DFT results

## tetragonal silver cadmium tin telluride (Ag₂CdSnTe₄) [I4̄2m]
a search for surface states (r2SCAN+rVV10) results
remark: a narrow gap among heavy atoms, without spin-orbit coupling
calculated in-gap extent of unoccupied surface states below the bulk CBM: 0.00 eV
calculated in-gap extent of occupied surface states above the bulk VBM: 0.00 eV
calculated total extent of surface states into the band gap: 0.00 eV